{"compound": "alpha-quartz GeO2", "space_group": "P3121", "system": "F on O's site next to a vacancy of Ge, charge -3, atom: O with 2 Ge at 1.75 to 1.90 Å, part of the defect", "method": "r2SCAN", "Bader charge of O (ground state) [e]": -1.23, "change in the Bader charge of O (from the perfect crystal) [e]": 0.03}